Simulation summary

## YAgSnTe3 [P21/m], (100) surface, 8.5 Å film
DFT (LDA) results
electron affinity χ: 3.98 eV

## La-Sc-Zn compound LaScZn2 [P4/mmm], (110) slab, 9.7 Å film
DFT-r2SCAN results
average nearest-neighbour interatomic distance: 2.886 Å
geometric slab thickness excluding atomic radii: 7.689 Å
minimum interatomic distance: 2.757 Å

## Sr-Au-In-Ga compound Sr2Au4InGa3 [P-4m2], V_Au[0] (site 3 of 3), 30-atom cell, from the pure elements
DFT-r2SCAN results
E_form: 1.48 eV

## titanium vanadium telluride (Ti3VTe8) [R-3m]
HSE06+D3(BJ) results
remark: doubtful: it includes the strain energy of another functional's geometry
ΔEf: -0.71 eV per atom

## Pt-Au-Ga compound PtAuGa2 [Pmc2_1], (110) slab, 9.3 Å film
DFT-HSE06 results
calculated electronic band gap: 0.00 eV

## CaCo4As2 [P42/mnm]
DFT-r2SCAN results
atomic volume: 14.3 Å3/atom

## Y4RuIr [C2/c], Au substituting for Ir, 1 in 4
MS0 results
density of states within about 0.4 eV of the Fermi energy: 0.838 states/eV per atom

## cobalt palladium arsenide (CoPdAs6) [C2/m], Ge_As (site 3 of 4), 1 in 24
r2SCAN+rVV10 results
density of states within about 0.4 eV of the Fermi energy: 0.344 states/eV per atom

## iridium(VI) oxide [R-3c], O_i[0], 32-atom cell, O-rich
DFT-r2SCAN results
E_form: 2.56 eV

## magnesium mercury zinc telluride (MgHgZn4Te6) [P3m1]
DFT-HSE06 results
calculated width of the largest electronic gap close to EF: 1.390 eV
calculated energy gap between occupied and unoccupied states: 1.390 eV

## HfZr2NbN4 [R-3m], C substituting for N (next to 3 Hf and 3 Zr), 25% C
rVV10 results
density of states within about 0.4 eV of the Fermi energy: 0.322 states/eV per atom

## Sc-Pd-Ni compound Sc3PdNi2 [P4/mmm]
PET-OMat-S (machine-learned potential) results
incompressibility: 105 GPa

## Hf2NbCN2 [I4mm], Ta_Hf (next to 4 C and 2 N), 1 in 10
SCAN results
remark: doubtful: it includes the strain energy of another functional's geometry
ΔE_sub: 1.16 eV

## SrCaO2 [P4/mmm], P substituting for O (next to 2 Ca and 4 Sr), 1 in 16
DFT-r2SCAN results
remark: doubtful
maximum site-projected spin moment: 0.561 μ_B

## Nb-Co-Ni-Al compound Nb2Co8NiAl [P3m1]
DFT-r2SCAN results
density of states within about 0.4 eV of the Fermi energy: 0.987 states/eV per atom
spin polarization near the Fermi level: -43.65 %
maximum site-projected spin moment: 1.900 μ_B

## Nb-W-Mo compound Nb2WMo, slab model of the (110) surface, about 9 Å thick, with Cu for the outermost Mo
DFT-PBEsol results
density of states within about 0.2 eV of the Fermi energy: 0.753 states/eV per atom

## Ga4GeSb2Te [I-42m]
MACE-MPA-0 (machine-learned potential) results
remark: without LO-TO splitting
highest-frequency Γ mode without LO–TO splitting: 247 cm-1

## lead diselenide [I4/mcm], vanadium on the lead site, 6.25% V
DFT-PBEsol results
remark: doubtful: the moment doesn't fit the electron count, so bands are partly filled on this k-mesh
net spin magnetic moment per cell: 2 μ_B
maximum site-projected spin moment: 1.710 μ_B

## MgBiS2Br(100) [C2/m], 6.3 Å film
DFT-HSE06 results
calculated electronic band gap: 2.10 eV

## strontium trisulfide(100) [P-42_1m], 16.6 Å film
DFT (LDA) results
remark: doubtful: it includes the strain energy of another functional's geometry
surface energy γ: 0.52 J/m2

## TaPt5 [Cmmm], (100) surface, 9.8 Å film
DFT-HSE06 results
calculated electronic band gap: 0.00 eV

## Zr-Ti-Au compound Zr3Ti3Au2 [Pmm2], V_Zr[0] (site 2 of 2), 32-atom cell
DFT-r2SCAN results
average outward breathing displacement of the defect's nearest neighbours: -0.105 Å
maximum displacement of a host atom from its unrelaxed position: 1.277 Å

## La6Ga2NO [Fm-3m], V_La[0], 30-atom cell
DFT-r2SCAN results
average outward breathing displacement of the defect's nearest neighbours: 0.232 Å
maximum displacement of a host atom from its unrelaxed position: 0.849 Å

## GeSi2 [Pmna], B_Si (next to 4 Si), 1 in 16
AM05 results
remark: doubtful
calculated energy gap between occupied and unoccupied states: 0.000 eV